## HfSiC₂(11-20) slab (R3m), 6.6 Å film
GGA-PBE results
E_vac − E_CBM: 2.92 eV

## Ag₂GeS₃(100) slab (Cmc2₁), 17.5 Å film
HSE06@PBE results
ionisation energy: 6.32 eV